compound; space group; system; method; remark; result
4H-CSi; -; (Sc_{Si} + B_{Si}) complex, 4H polytype, charge -1, Cs symmetry, atom: the defect's B, with 4 C as neighbours; r2SCAN; -; "Einstein frequency along the stiffest axis (all other atoms fixed) 656 cm^-1; Einstein wavenumber along the intermediate principal axis (all other atoms fixed) 617 cm^-1; single-atom vibrational frequency in the softest direction with all other atoms frozen 487 cm^-1"
wurtzite AlN; P63mc; B on Al's site next to O on N's site, charge -1, C1 but nearly Cs symmetry, atom: the defect's O, with 3 Al as neighbours; r2SCAN; -; "Einstein frequency along the stiffest axis (all other atoms fixed) 617 cm^-1; Einstein wavenumber along the intermediate principal axis (all other atoms fixed) 595 cm^-1; single-atom vibrational frequency in the softest direction with all other atoms frozen 377 cm^-1"
alpha-Al2O3; R-3c; P on O's site, charge 0, C2 symmetry, atom: the defect's P, with 4 Al as neighbours; PBEsol at r2SCAN's lattice; -; Einstein frequency along the stiffest axis (all other atoms fixed) 585 cm^-1
zinc-blende GaAs; F-43m; interstitial N, charge 0, C2v symmetry, atom: the defect's N, with 1 As and 2 Ga as neighbours; r2SCAN; -; "Einstein frequency along the stiffest axis (all other atoms fixed) 721 cm^-1; Einstein wavenumber along the intermediate principal axis (all other atoms fixed) 656 cm^-1; single-atom vibrational frequency in the softest direction with all other atoms frozen 141 cm^-1"
wurtzite OZn; -; (Liᵢ + Na_{Zn}) complex, charge 0, Cs symmetry, atom: the defect's Li, with 3 O, 1 Na and 5 Zn as neighbours; r2SCAN; the structure may be metastable in r2SCAN; "Einstein frequency along the stiffest axis (all other atoms fixed) 595 cm^-1; Einstein wavenumber along the intermediate principal axis (all other atoms fixed) 481 cm^-1; single-atom vibrational frequency in the softest direction with all other atoms frozen 380 cm^-1"
2H-Se₂W; P6₃/mmc, #194; (V_{W} + Cl_{Se}) complex, 2H polytype, at the measured lattice, charge 0, C1 but nearly Cs symmetry, atom: the defect's Cl, with 2 W as neighbours; RPBE; the ground state's spin is unsure; Einstein frequency along the stiffest axis (all other atoms fixed) 278 cm^-1
bixbyite In2O3; Ia-3; Hf on In's site next to interstitial O, charge -1, C1 symmetry, atom: the defect's O, with 1 Hf, 3 In and 6 O as neighbours; r2SCAN; -; "Einstein frequency along the stiffest axis (all other atoms fixed) 624 cm^-1; Einstein wavenumber along the intermediate principal axis (all other atoms fixed) 516 cm^-1; single-atom vibrational frequency in the softest direction with all other atoms frozen 330 cm^-1"
ordered Hf₀.₅Zr₀.₅O₂; Pc, #7; (Hᵢ + La_{Zr}) complex, polar orthorhombic phase, Hf and Zr in alternate (001) planes, charge -2, C1 symmetry, atom: the defect's H, with 1 Hf, 1 Zr, 5 O and 1 La as neighbours; r2SCAN; -; "Einstein frequency along the stiffest axis (all other atoms fixed) 1414 cm^-1; Einstein wavenumber along the intermediate principal axis (all other atoms fixed) 1157 cm^-1; single-atom vibrational frequency in the softest direction with all other atoms frozen 1095 cm^-1"